{"formula": "tetragonal TiCuGa2", "sg": "P4/mmm, No. 123", "xc": "r²SCAN", "magnetic moment [μB/atom]": 0.00}
{"formula": "monoclinic Co2Te3O8", "sg": "C2/c, No. 15", "xc": "r2SCAN+U", "shear modulus [GPa]": 29, "Young's modulus [GPa]": 74}
{"formula": "orthorhombic Mg14FeVO16", "sg": "Pmmm, No. 47", "xc": "r2SCAN+U", "volume [Å³/atom]": 9.4}
{"formula": "tetragonal Fe4RhGe", "sg": "P4/mmm, No. 123", "case": "(110) slab", "xc": "r²SCAN", "work function [eV]": 4.65}